Computed values

revPBE+D3(BJ) predicts that OSr in Fm-3m (on the lattice of BaO) has a bulk modulus of 26 GPa. In the lab, unstrained OSr (halite, Fm-3m) shows a bulk modulus of 91 GPa (298 K, isothermal).